DFT results

Within PBEsol + Landauer transport, oxygen at the Σ3 (111) coherent twin boundary with a [1-10] tilt axis in fcc aluminum (interstitial solute, 1.21×10¹⁴ atoms/cm²) (remark: the same calculation in r2SCAN missed its lab check on pure metals' clean boundaries; the solute hardly binds there; the solute's site lies off the boundary plane; may not be converged) is found to have an increase in resistance-area product over the clean boundary of 0.042 fΩ m², a specific resistance (resistance × area) of 0.174 fΩ m², a mean electron reflection probability of 20.3 % and a Landauer–Büttiker conductance per unit area of 1.172 ×10¹⁵ S/m². Within LAK + Landauer transport, the S-substituted Σ5 (210)[001] STGB (Al site) of CsCl-type RuAl (2.51 solutes per nm² of boundary) (remark: the same calculation in r2SCAN missed its lab check on pure metals' clean boundaries; may not be converged) is found to have an increase in resistance-area product over the clean boundary of 0.79 fΩ m², a specific resistance (resistance × area) of 2.73 fΩ m², a mean electron reflection probability of 78.4 % and a Landauer–Büttiker conductance per unit area of 0.2869 ×10¹⁵ S/m². Within LAK + Landauer transport, interstitial oxygen impurity at the Σ17 asymmetric grain boundary (1 -5 5)/(-7 -1 1) in body-centred cubic molybdenum, misorientation angle 61.9° (site 32 of 60, sorted from most to least stable with an ML potential, 0.71 solute atoms nm⁻²) (remark: the same calculation in r2SCAN missed its lab check on pure metals' clean boundaries) is found to have an increase in resistance-area product over the clean boundary of 0.074 fΩ m², a specific resistance (resistance × area) of 1.10 fΩ m², a mean electron reflectivity seen from the (1 -5 5) grain of 54.8 %, a mean electron reflectivity seen from the (-7 -1 1) grain of 57.4 % and a Landauer–Büttiker conductance per unit area of 0.5109 ×10¹⁵ S/m². Within PBEsol + Landauer transport, C solute at the Σ13(320)[001] symmetric tilt grain boundary of fcc Cu (interstitial solute, 1.45×10¹⁴ atoms/cm²) (remark: the same calculation in r2SCAN missed its lab check on pure metals' clean boundaries; may not be converged) is found to have an increase in resistance-area product over the clean boundary of 0.179 fΩ m², a specific resistance (resistance × area) of 0.295 fΩ m², a mean electron reflection probability of 25.6 % and a Landauer–Büttiker conductance per unit area of 0.8682 ×10¹⁵ S/m². Within PBEsol + Landauer transport, interstitial O impurity at the asymmetric Σ75 grain boundary (3 -4 0)/(2 -11 10) of bcc W, misorientation angle 52.2° (site 83 of 117, sorted from most to least stable with an ML potential, 0.66 solute atoms nm⁻²) (remark: the same calculation in r2SCAN missed its lab check on pure metals' clean boundaries) is found to have an increase in resistance-area product over the clean boundary of 0.051 fΩ m², a specific resistance (resistance × area) of 1.53 fΩ m², a mean electron reflectivity seen from the (3 -4 0) grain of 57.4 %, a mean electron reflectivity seen from the (2 -11 10) grain of 58.0 % and a Landauer–Büttiker conductance per unit area of 0.3777 ×10¹⁵ S/m². Within PBEsol + Landauer transport, interstitial C at the (8 -9 1 5)/(4 -3 -1 -15) asymmetric grain boundary (86°) of hcp Ru (site 80 of 84, sorted from most to least stable with an ML potential, 0.97 solute atoms nm⁻²) (remark: the same calculation in r2SCAN missed its lab check on pure metals' clean boundaries) is found to have an increase in resistance-area product over the clean boundary of 0.041 fΩ m², a specific resistance (resistance × area) of 0.857 fΩ m², a mean electron reflectivity seen from the (8 -9 1 5) grain of 55.4 %, a mean electron reflectivity seen from the (4 -3 -1 -15) grain of 61.2 % and a Landauer–Büttiker conductance per unit area of 0.6806 ×10¹⁵ S/m². N solute at the 52.2° asymmetric (3 -4 0)/(2 -11 10) boundary, Σ75, in FCC Rh (most stable arrangement found, 3.69 solute atoms per nm²) was studied in PBEsol + Landauer transport (remark: the same calculation in r2SCAN missed its lab check on pure metals' clean boundaries; the solute changed the boundary's structure; a lower structure may exist), where its increase in resistance-area product over the clean boundary equals 0.089 fΩ m², its specific resistance (resistance × area) equals 0.512 fΩ m², its mean electron reflectivity seen from the (3 -4 0) grain equals 54.5 %, its mean electron reflectivity seen from the (2 -11 10) grain equals 54.0 % and its Landauer–Büttiker conductance per unit area equals 1.059 ×10¹⁵ S/m². Within r²SCAN + Landauer transport, H at the [1-10]-tilt Σ11 (113) symmetric grain boundary in fcc Ir (interstitial solute, 1.17×10¹⁴ atoms/cm²) (remark: this method missed its lab check on pure metals' clean boundaries; may not be converged) is found to have an increase in resistance-area product over the clean boundary of 0.003 fΩ m², a specific resistance (resistance × area) of 0.288 fΩ m², a mean electron reflection probability of 37.0 % and a Landauer–Büttiker conductance per unit area of 1.284 ×10¹⁵ S/m². Within PBEsol + Landauer transport, O_i at the 52.2° Σ75 (3 -4 0)/(2 -11 10) asymmetric GB in NiAl (CsCl type) (site 100 of 141, sorted from most to least stable with an ML potential, 0.81 solute atoms nm⁻²) (remark: the same calculation in r2SCAN missed its lab check on pure metals' clean boundaries; may depend on the cell's size; may not be converged) is found to have an increase in resistance-area product over the clean boundary of 0.069 fΩ m², a specific resistance (resistance × area) of 0.757 fΩ m², a mean electron reflectivity seen from the (3 -4 0) grain of 43.7 %, a mean electron reflectivity seen from the (2 -11 10) grain of 44.1 % and a Landauer–Büttiker conductance per unit area of 0.5798 ×10¹⁵ S/m². Ni substituting for Al at the (101)[010] symmetric tilt grain boundary in θ-CuAl2 (4.34 solute atoms per nm²) was studied in r²SCAN + Landauer transport (remark: this method missed its lab check on pure metals' clean boundaries; a lower structure of the clean boundary exists; the functionals differ widely on the added resistance; may not be converged), where its increase in resistance-area product over the clean boundary equals 0.030 fΩ m², its specific resistance (resistance × area) equals 0.699 fΩ m², its mean electron reflection probability equals 40.6 % and its Landauer–Büttiker conductance per unit area equals 0.5806 ×10¹⁵ S/m². Within PBEsol + Landauer transport, P substituting for Ti at the (113) twin boundary in C54 TiSi2 (2.79 solute atoms per nm², with a the shortest axis and c the longest) (remark: the same calculation in r2SCAN missed its lab check on pure metals' clean boundaries; may not be converged) is found to have an increase in resistance-area product over the clean boundary of 0.73 fΩ m², a specific resistance (resistance × area) of 2.39 fΩ m², a mean electron reflection probability of 58.9 % and a Landauer–Büttiker conductance per unit area of 0.2464 ×10¹⁵ S/m². Within LAK + Landauer transport, Si substituting for Co at the Σ3 (112)[1-10] symmetric tilt grain boundary in fluorite CoSi2 (0.96 solute atoms per nm²) (remark: the same calculation in r2SCAN missed its lab check on pure metals' clean boundaries; may not be converged) is found to have an increase in resistance-area product over the clean boundary of -0.5 fΩ m², a specific resistance (resistance × area) of 1.31 fΩ m², a mean electron reflection probability of 51.3 % and a Landauer–Büttiker conductance per unit area of 0.3927 ×10¹⁵ S/m². Within LAK + Landauer transport, (110)-twinned MnP-type NiSi with Ni replaced by Mg at the twin boundary (2.94 solutes per nm² of boundary) (remark: the same calculation in r2SCAN missed its lab check on pure metals' clean boundaries; the solute changed the boundary's structure; may not be converged) is found to have an increase in resistance-area product over the clean boundary of 0.070 fΩ m², a specific resistance (resistance × area) of 1.26 fΩ m², a mean electron reflection probability of 43.0 % and a Landauer–Büttiker conductance per unit area of 0.3414 ×10¹⁵ S/m². Within LAK + Landauer transport, interstitial O at the Σ5 (310)[001] symmetric tilt grain boundary in L12 Al3Sc (1.89 solute atoms per nm²) (remark: the same calculation in r2SCAN missed its lab check on pure metals' clean boundaries; may not be converged) is found to have an increase in resistance-area product over the clean boundary of 0.23 fΩ m², a specific resistance (resistance × area) of 2.04 fΩ m², a mean electron reflection probability of 54.1 % and a Landauer–Büttiker conductance per unit area of 0.2649 ×10¹⁵ S/m².